First-principles data

compound, method, energy referenced to the starting point [eV]
"Si: silicon with 3 O and 1 H added, in charge state +1, structure 3db565", PBEsol, -0.45
"HfO2: monoclinic HfO2 with 4 O added, structure 84009b", PBEsol, -0.19